Computed values

* adlayer of Me-amd on Al/Cu-terminated η2-CuAl(001) (axes b < c < a), 1.48 nm² cell, Me-amd: N,N'-dimethylacetamidinate: rev-vdW-DF2 (remark: not checked against measurements) Ē_f per adsorbate (θ = 0.7 nm⁻², zero of energy: CH4(g), NH3(g), H2(g)) 2.13 eV, Ē_f per adsorbate (θ = 1.4 nm⁻², zero of energy: CH4(g), NH3(g), H2(g)) 2.17 eV, Ē_f per adsorbate (θ = 2.0 nm⁻², zero of energy: CH4(g), NH3(g), H2(g)) 2.23 eV, Ē_f per adsorbate (θ = 2.7 nm⁻², zero of energy: CH4(g), NH3(g), H2(g)) 2.27 eV, Ē_f per adsorbate (θ = 3.4 nm⁻², zero of energy: CH4(g), NH3(g), H2(g)) 2.58 eV